Crystal, Case, Functional, Remark, "Imaginary local-mode frequency of F with the host fixed, lowest of three [1/cm]", "F vibrational frequency (host atoms fixed, middle of three modes) [1/cm]", Fluorine vibrational wavenumber in the fixed host (highest of three modes) [1/cm]
one fluorine atom introduced into the amorphous Ta75Si25 structure, "in one simulation cell, at the highest saddle point of the most favorable long-range diffusion path, 2.10, 2.11 and 2.47 Å from neighboring Ta atoms", r²SCAN, a learned potential made the glass, 166, 365, 378